First-principles data

According to r2SCAN meta-GGA, ScTi5 in No. 15 has a maximum spin moment within an atomic sphere of 0.44 μ_B.

At the r2SCAN meta-GGA level, Sc8Ag in I4/mmm shows a spectral width of the indefinite-permittivity range of 0.00 eV and an average interband ε₂ between 800 and 2500 nm of 32.

According to r2SCAN meta-GGA, PtGeSe in No. 198 has an enthalpy of formation of -0.59 eV/atom.

At the r2SCAN meta-GGA level, CaPtSn4 in No. 11 shows an imaginary dielectric function ε2 (interband only) at 3 eV of 13 and an imaginary dielectric function ε2 (interband only) at 5 eV of 6.2.